First-principles data

transition-state theory on optB88-vdW//r2SCAN+rVV10 predicts that TiCl4 adsorbed on a full inhibitor layer of acetylacetone (enol) (bound by Hacac + NH2* → C5H7O2* + NH3; 3.4 per nm²), less one molecule per cell, on NH2/NH-terminated amorphous Si3N4 (4.3 NH2/nm², 4.3 NH/nm²) (1.16 nm² cell) (remark: not checked against measurements; one patch of a glass that a learned potential made; the slab has a lower form; with estimated vibrations) has a Arrhenius activation energy of molecular desorption (250 °C) of 1.10 eV, a log10 of the rate constant of molecular desorption in s⁻¹ (150 °C) of 5.1, a log10 of the rate constant of molecular desorption in s⁻¹ (250 °C) of 7.6 and a log10 of the rate constant of molecular desorption in s⁻¹ (350 °C) of 9.3.